Simulation summary

r2SCAN ΔSCF run on amorphous InGaZnO4 generated with a cooling rate of 270 K/ps, In atom (neighbours O at 2.05, 2.09, 2.11, 2.13 and 2.16 Å; nearest metal Zn at 3.07 Å; 2.3 Å from the defect) at an O vacancy (charge +2; the missing O was bonded to 3 In and 1 Ga; nearest metals In at 2.2 Å, In at 2.3 Å, Ga at 2.3 Å, In at 2.7 Å and In at 3.4 Å) (remark: not checked against measurements; a learned potential made the glass; the structure isn't a minimum in HSE06; without the cell's charged background, about 0.2 eV higher per unit of positive charge) finished: ΔBE(In 3d) relative to the In mean in the defect-free film = 0.19 eV